Formula  Symmetry  Case  Functional  Calculated VBM–CBM gap [eV]  expt.
CuPt₅  No. 189  -  PBEsol  0.00  -
Ni₅PdCo₃Fe₃  No. 25  -  PBEsol+DMFT  0.00  -
BaSrTi2Sn4O12  I4mm  +2% biaxial strain in the (001) plane  MVS  1.27  -
SnHg₂STeSe  No. 63  -  mTASK  0.00  -
Pb₂H₇NS  No. 9  -  evGW0@r2SCAN  2.73  -
BN  Fmm2  +3% shear strain between [100] and [010]  HSE06  4.61  unstrained BN (phase not stated): band gap = 6.4 eV (300 K, indirect)
TlInAl2Po4  I422  -  HSE06  0.28  -
Hf2CoPd9  P4/mmm  -  PBEsol+DMFT  0.00  -